First-principles data

- hydroxylated anatase TiO<sub>2</sub>(001) surface (4.7 terminal OH/nm²), Br atom (in Br2Ti; bonded to Ti; accepting an H bond from O; one of 2 alike) of the adsorbed product of the step O-H* + O-TiBr3* → (O)2TiBr2* + HBr (earlier: TiBr4 binds at O-H and loses Br as HBr), θ = 0.78 nm⁻²: PBEsol ΔSCF on r²SCAN+rVV10 geometries (remark: its lab check passed, but had no case like this; the real surface's full reconstruction is left out; the product may have lower forms) binding energy E<sub>b</sub> of the bromine 3d5/2 level with respect to the vacuum level of the surface without adsorbates (calibrated to one measured line) 74.70 eV
- bare m-HfO<sub>2</sub>(-111) surface, Br atom (in Br3Si; bonded to Si) of reacted SiBr4 (split into Br3Si (on Hf and O) and Br (on Hf)), θ = 0.76 nm⁻²: r²SCAN ΔSCF on r²SCAN+rVV10 geometries (remark: its lab check passed, but had no case like this; other products may be lower) binding energy E<sub>b</sub> of the bromine 3d5/2 level with respect to the vacuum level of the surface without adsorbates (calibrated to one measured line) 75.92 eV